First-principles data

| crystal | case | method | remark | result |
|---|---|---|---|---|
| amorphous indium zinc oxide with an atomic In:Zn ratio of 2:1 | O atom (bonded to 2 In and 2 Zn at 2.04 to 2.11 Å), defect-free, melt-quenched sample 4 | HSE06 on r2SCAN geometries | such values missed their lab check; a learned potential made the glass | ¹⁷O C_Q 2.20 MHz |
| amorphous indium zinc oxide with an atomic In:Zn ratio of 1:3 | O atom (bonded to 1 In and 3 Zn; 3.85 Å from the defect) at interstitial H (charge -1; as H on metal; nearest metals Zn at 1.6 Å, Zn at 1.7 Å, Zn at 2.8 Å, Zn at 3.1 Å and Zn at 3.2 Å) | LAK on r2SCAN geometries | such values missed their lab check; a learned potential made the glass; usually not the lowest form at this charge; includes a lasting rearrangement of the glass | ¹⁷O C_Q 1.89 MHz |
| amorphous mixed oxide of indium, gallium and zinc in the atomic proportions 10:1:1 | O atom (bonded to 3 In and 1 Ga; 3.81 Å from the defect) at interstitial H (charge -1; as H on metal; nearest metals In at 1.9 Å, In at 2.1 Å, Ga at 2.3 Å, Ga at 2.6 Å and In at 2.8 Å) | DFT (r2SCAN) | such values missed their lab check; a learned potential made the glass; usually not the lowest form at this charge | ¹⁷O C_Q -2.26 MHz; EFG asymmetry parameter η 0.44 |
| In₂O₃ with an amorphous structure | O atom (bonded to 4 In at 2.06 to 2.37 Å), defect-free, melt-quenched sample 6 | HSE06 on r2SCAN geometries | such values missed their lab check; a learned potential made the glass | ¹⁷O C_Q 2.30 MHz |